Computed values

Crystal & Symmetry & System & Method & Result \\
\hline
Ni₅Sc & F4̄3m, cubic & - & HISS & electronic density of states near the Fermi level (within about 0.2 eV) 0.670 states/eV per atom \\
SrO₂ (strontium peroxide) & Cmcm, orthorhombic & - & GGA-PBEsol & lowest ω_opt(Γ) (< 0 if imaginary) 100.9 cm^-1 \\
InSn₂Au₃ & P6̄m2, hexagonal & - & HSE & volume 22.8 Å3/atom \\
CdCuAgGeSe₂S₂ & C2, monoclinic & - & r²SCAN & volume 22.9 Å3/atom \\
ZnCsSb & P6₃/mmc, hexagonal & - & GGA-PBEsol & B0 28 GPa \\
AgYSr₂Te₄ & P2/m, monoclinic & - & r2SCAN+SOC & effective mass of electrons 0.39 m0 \\
TaMo6 & R-3m & - & r2SCAN+SOC & volume 15.9 Å3/atom \\
AgNi₂Cr & P4/mmm, tetragonal & - & GGA-PBEsol & volume 12.1 Å3/atom \\
CsKH2Cl4 & I422 & - & GGA-PBEsol & volume 26.7 Å3/atom \\
InHg₂AgS₄ & I4̄2m, tetragonal & +3% uniaxial strain along [001] & r²SCAN & average lateral strain -1.293 % \\
MoWTaNb & Pmmm, orthorhombic & - & HSE & lowest ω_opt(Γ) (< 0 if imaginary) 155.5 cm^-1 \\
PdSnS2 & R-3m & - & r²SCAN & ρ0λ within the basal plane 10.51 10⁻¹⁶ Ω m²; (ρλ)_c 10.21 10⁻¹⁶ Ω m² \\